Calculated properties

Calculations on orthorhombic Al3TiHf4 [Fmmm, #69] with SevenNet-l3i5 (machine-learned potential) yield a bulk modulus of 118 GPa. With PET-OMAD-S (machine-learned potential), we obtain for AgBiSiSe4 [P1] a bulk modulus of 24 GPa. Calculations on rhombohedral ZrTe2 [R-3m, #166] with rev-vdW-DF2 yield a bulk modulus of 25 GPa. With PET-OMat-S (machine-learned potential), we obtain for orthorhombic Zn2SbPO6 [Cmcm, #63] a bulk modulus of 90 GPa. With MACE-MPA-0 (machine-learned potential), we obtain for rhombohedral Mn3HgS2Te2 [R3m, #160] a bulk modulus of 35 GPa. With DFT-r2SCAN, we obtain for orthorhombic Ni3Y2 [Cmce, #64] a bulk modulus of 106 GPa. Calculations on GaSnO3 [P-31m] (on the lattice of AlSnO3) with DFT-r2SCAN yield a bulk modulus of 145 GPa. With DFT-PBEsol, we obtain for Cu4Si2TeSe5 [Cm] a bulk modulus of 72 GPa.